First-principles data

Task: estimate the GGA-PBEsol result for a neutral Zn antisite on the Mg site (Zn(Mg)) (site 2 of 2) in Mg₂Cd₂Zn₃O₇ (R3m, rhombohedral) (vs. pure elements, 42 atoms/cell).
Answer: E_form 2.29 eV

Q: What does GGA-PBEsol give for Zn2HfGeO6 (R3)?
A: The G_Hill is 51.24 GPa, the aggregate Young's modulus Y (VRH) is 139.8 GPa, the highest Γ-point phonon frequency of the simulation cell is 668.9 cm^-1, the ΔH_mix relative to ZnGeO₃ (R-3) and ZnHfO₃ (R-3) is 32.33 meV/atom, the VRH Poisson's ratio is 0.364 and the longitudinal acoustic velocity (polycrystalline average) is 5.674 km s⁻¹.

Q: What does GGA-PBEsol give for a neutral Pd-site vacancy (V(Pd)) (next to 10 Au and 2 Pd) in Pd₃Au₇ (C2/m, monoclinic) (30-atom host supercell)?
A: The D(E) averaged from about 0.4 eV below to about 0.4 eV above E_F is 0.395 states/eV per atom.

Task: estimate the r²SCAN result for SnGe3 (P2/m).
Answer: D(E) averaged from about 0.2 eV below to about 0.2 eV above E_F 0.045 states/eV per atom

Task: estimate the r²SCAN result for VIn₁₅ (Immm, orthorhombic) (closely spaced impurity pair).
Answer: closest separation of the V atom pair 3.562 Å

Q: What does HSE06 give for a neutral W antisite on the Se site (W(Se)) (site 3 of 7) in W₂Re₂SSe₇ (P1, triclinic) (24-atom host supercell) (remark: doubtful: the cells may differ in a second way, such as a distortion that only some of them made, so their differences needn't come from the stated change)?
A: The D(E) averaged from about 0.4 eV below to about 0.4 eV above E_F is 0.260 states/eV per atom.

Q: What does HISS+SOC give for an ultrathin sheet of HfTiSnS₆?
A: The electron affinity is 5.59 eV.

Q: What does r²SCAN give for Ag₂La₄HgSn (Pmmm, orthorhombic)?
A: The volume per atom is 29.1 Å^3/atom.

Q: What does GGA-PBEsol give for a neutral Al-site vacancy (V(Al)) in AuCuAl (Ama2, orthorhombic) (36-atom host supercell)?
A: The D(E) averaged from about 0.4 eV below to about 0.4 eV above E_F is 0.291 states/eV per atom.

Task: estimate the GAM result for Cd₃Zn₂Te₄Se (Cm, monoclinic).
Answer: volume per atom 34.1 Å^3/atom

Task: estimate the r²SCAN result for Sc₃ZnAl₃Si₂ (P-62m, hexagonal).
Answer: calculated E_gap 0.00 eV

Q: What does HISS give for substitutional Ge on the P site (Ge(P)) in H₃Sn₂PCO₃Cl₂ (P-1, triclinic) (substituted fraction x = 1/4)?
A: The calculated largest spacing between adjacent energy levels near the Fermi level is 2.928 eV, the calculated gap between the highest occupied and lowest unoccupied levels is 1.485 eV, the total spin magnetic moment of the cell is 1 μ_B and the largest single-site spin moment (m_max) is 0.215 μ_B.

Q: What does GAM give for substitutional Ni on the Hg site (Ni(Hg)) in stannite Cu₂HgGeS₄ (substituted fraction x = 1/4) (remark: doubtful: it includes the strain energy of another functional's geometry)?
A: The substitution energy is 0.12 eV.

Q: What does r²SCAN give for Hf5NbFe4 (P4/mmm)?
A: The lattice constant a is 3.133 Å, the c-axis lattice parameter is 16.50 Å, the mass density is 12.39 g/cc, the mean NN distance is 2.737 Å and the shortest interatomic distance is 2.707 Å.

Task: estimate the PBEsol+D3(BJ) result for the In₂Al₃P₅ (100) surface (C2, monoclinic) (film 4.4 angstroms in thickness) (remark: doubtful: it includes the strain energy of another functional's geometry).
Answer: surface formation energy 1.55 J m⁻²

Q: What does r²SCAN give for the Ti₆N₂O (10-10) surface (P-31m, trigonal) (film 17.8 angstroms in thickness)?
A: The surface formation energy is 2.81 J m⁻².